Simulation summary

Compound, Symmetry, System, Theory, E_form [eV]
VNbO4, P-6m2, "neutral niobium vacancy (Vac(Nb)), pure-element reservoirs, 24-atom supercell", rVV10, 5.6
γ′-trinickel aluminide, Pm-3m, "neutral carbon at an interstitial site (C(i)), supercell of 32 atoms, under nickel-rich conditions", r2SCAN, 0.1